Computed values

We ran r2SCAN+rVV10 with HSE06 band edges on R-3m Bi2Te2S(0001) on P42/nmc HfO2(101) and found that its valence band offset of the film with respect to the substrate is 2.87 eV.
When the 2D heterostructure PbFI/TiNBr is calculated with r2SCAN+rVV10 with HSE06 band edges, the conduction band offset of the top layer with respect to the bottom layer is 1.200 eV.
When Cl in an interstitial site at the interface between TiSi(001) and the Si(111) substrate (1.95 × 10¹⁴ atoms per square centimeter) is calculated with r²SCAN (remark: another sort of site lies lower; a lone dopant may differ; an idealized interface; this method failed its lab check), the electron Schottky barrier height is 0.08 eV and the ΦBp is 0.69 eV.
When an InSe(0001) [P63/mmc]/NaYS2(0001) heterostructure is calculated with r2SCAN+rVV10 with HSE06 band edges, the valence band offset of the film with respect to the substrate is -1.06 eV and the conduction band offset of the film with respect to the substrate is -3.12 eV.
When the NbPd3(001)/NbRuSb(100) interface is calculated with r2SCAN+rVV10 (remark: this method failed a lab check: work of separation), the W_sep is 3.63 J/m².
When the interface between La5Si3 and Si(111) is calculated with r²SCAN, the interfacial energy is 0.15 J/m².
We ran r2SCAN with HSE06 band edges on the interface between ErS and 4H-SiC(000-1) (remark: this method failed its lab check; 4f levels left out) and found that its n-type Schottky barrier is 2.95 eV and its p-type Schottky barrier is 0.18 eV.
We ran r2SCAN+rVV10 with HSE06 band edges on an IrO2(100)/CeO2(110) stack (remark: this method failed a lab check: a barrier's change between two metals on one substrate) and found that its n-type Schottky barrier is 1.13 eV and its p-type Schottky barrier is 2.35 eV.
When the Mo(110)/BaMoO4(001) interface is calculated with r2SCAN+rVV10, the shortest nearest-neighbour distance across the interface is 2.05 Å and the interface dipole Δ is 1.25 eV.
When the interface between TaV2 and GaN(0001) is calculated with r²SCAN, the interfacial energy is -0.18 J/m².
When a cubic CdS(110)/InGaP2(112) [zincblende (110)] heterostructure, coincidence cell 2 is calculated with r2SCAN+rVV10 (remark: not checked against measurements), the valence band offset of the film with respect to the substrate is -0.86 eV and the conduction band offset of the film with respect to the substrate is -0.73 eV.
When NiAl(110) in contact with Hf-terminated SrHfO3(101) is calculated with r2SCAN+rVV10 with HSE06 band edges, the n-type Schottky barrier is 2.69 eV.
We ran r²SCAN on the interface between CoSi2 and Si(111) and found that its interfacial energy is 0.64 J/m².
When the interface between TiAl and GaSb(100) is calculated with r2SCAN with HSE06 band edges (remark: this method failed a lab check: a barrier's change between two contacts on one III–V crystal; this method failed a lab check: a barrier's change between two nitrides or other such compounds on Si or Ge), the n-type Schottky barrier is 0.28 eV and the p-type Schottky barrier is 0.26 eV.
We ran r2SCAN+rVV10 with dielectric-dependent hybrid r2SCAN band edges on I-42d CuInSe2(103) on I-42d AgAlSe2(103), fit 2 (remark: not checked against measurements) and found that its valence band offset of the film with respect to the substrate is 0.92 eV and its conduction band offset of the film with respect to the substrate is -1.08 eV.
We ran r2SCAN with HSE06 band edges on ScB2 on α-Ga2O3(0001) (remark: this method failed its lab check) and found that its n-type Schottky barrier is 0.48 eV and its p-type Schottky barrier is 4.15 eV.
We ran r2SCAN+rVV10 on the TaRu(101)/Cr2AlC(10-10) interface and found that its W_sep is 3.26 J/m², its shortest nearest-neighbour distance across the interface is 2.10 Å and its work function of the film minus that of the substrate is 0.17 eV.
We ran r2SCAN+rVV10 on the SnSe(100) [Pnma]/Cu2ZnSiTe4(103) interface and found that its W_sep is 0.40 J/m², its shortest nearest-neighbour distance across the interface is 2.46 Å and its interface dipole Δ is -0.36 eV.
We ran r2SCAN+rVV10 on Ag(001) in contact with WO3(010) and found that its interlayer distance at the interface is 1.73 Å.
When the Ge3N4/Ge(100) interface, slab 2 of 3 is calculated with r2SCAN+rVV10 (remark: an idealized interface; not checked against measurements), the inverse interfacial capacitance density including ionic relaxation is 0.9 m²/F and the relaxed-ion interfacial contribution to the equivalent oxide thickness is 0.3 Å.
When amorphous Ti2Y2O7 on monolayer MoS2 is calculated with r²SCAN (remark: a learned potential made the glass; this method failed its lab check), the gate insulator density ρ_ins is 4.333 g/cm^3 and the relative permittivity of the insulating film at optical frequencies is 4.188.
When Fm-3m ZrN(100) on I4/mmm TiH2(112) is calculated with r2SCAN+rVV10, the W_sep is 1.86 J/m², the shortest nearest-neighbour distance across the interface is 2.23 Å and the work function of the film minus that of the substrate is -1.19 eV.
We ran r²SCAN on Al0.6Dy0.4O1.5 on top of GaN (remark: a learned potential made the glass) and found that its gate insulator density ρ_ins is 5.436 g/cm^3 and its relative permittivity of the insulating film at optical frequencies is 3.145.
We ran r2SCAN with HSE06 band edges on the ZrO2–crystalline Ag3Pt interface (remark: a learned potential made the glass; doubtful) and found that its p-type Schottky barrier is 3.257 eV.
We ran dielectric-dependent PBE0 on amorphous Al1O0.6N0.6 on monolayer MoTe2 (remark: a learned potential made the glass; this method failed its lab check) and found that its calculated dielectric film band gap (Eg) is 4.696 eV.
We ran r2SCAN+rVV10 on RuAl(110) in contact with brookite-structured TiO2(110) and found that its interlayer distance at the interface is 1.57 Å.
When a hexagonal GaN(11-20)/AlGaAs2(112) [zincblende (110)] heterostructure is calculated with r2SCAN+rVV10 with HSE06 band edges, the valence band offset of the film with respect to the substrate is -1.32 eV and the conduction band offset of the film with respect to the substrate is 0.13 eV.
We ran r²SCAN on interstitial Br at the Si0.5Ge0.5/Ge(001) interface (0.78 × 10¹⁴ atoms per square centimeter) (remark: the alloy is an ordered stand-in) and found that its energy of segregation from the germanium interior to the interface is -0.16 eV and its dopant energy at the interface relative to that in bulk Si0.5Ge0.5 is 0.10 eV.
When an In0.125Ga0.875As0.6875Sb0.3125/AlAs1−xSbx (x = 0.25) heterostructure on a (001) GaAs substrate is calculated with HSE06 + SOC, the conduction band offset of the second layer with respect to the first layer is 0.044 eV, the valence band offset of the first layer with respect to the second layer is 0.617 eV, the calculated bandgap of the first layer is 0.745 eV and the calculated bandgap of the second layer is 1.406 eV.
We ran r2SCAN+rVV10 on I23 Bi12GeO20(100) on Cmcm Ca3VN3(100) and found that its W_sep is 1.41 J/m², its shortest nearest-neighbour distance across the interface is 2.21 Å and its interface dipole Δ is 1.74 eV.
We ran a dielectric-dependent hybrid + SOC on an AgNbO3/BiGaxSc1−xO3 (x = 0.25) heterostructure on a (001) SrTiO3 substrate (remark: this method failed a lab check: barrier for electrons) and found that its conduction band offset of the second layer with respect to the first layer is 1.349 eV.
When the NbSb2(10-1)/Ti2AlC(0001) interface is calculated with r2SCAN+rVV10, the W_sep is 2.82 J/m², the shortest nearest-neighbour distance across the interface is 2.56 Å and the work function of the film minus that of the substrate is 0.05 eV.